When nitrogen substituting for oxygen in amorphous gallium zinc oxide with Ga:Zn = 1:1 (Fermi level at the conduction band minimum, against ½N2 and ½O2) is calculated with HISS (remark: a learned potential made the glass; not checked against measurements, and a related check on crystals missed; a single hole may be bound too weakly), the σ of the defect formation energy E^f over all sampled sites for q = 0 is 0.22 eV.
When V_O in a-In-W-O (In:W = 5:1) (Fermi level at the conduction band minimum, against ½O2) is calculated with DFT (r2SCAN) (remark: a learned potential made the glass; not checked against measurements; single trapped electrons weren't searched, and may be lower in hybrids), the σ of the defect formation energy E^f over all sampled sites for q = +2 is 0.53 eV.